B3LYP run on MgZn3Si4N8 (space group P1) (remark: doubtful: it includes the strain energy of another functional's geometry) finished: energy of mixing from ZnSiN2 and MgSiN2 in the Pna21 structure = -2.764 meV/atom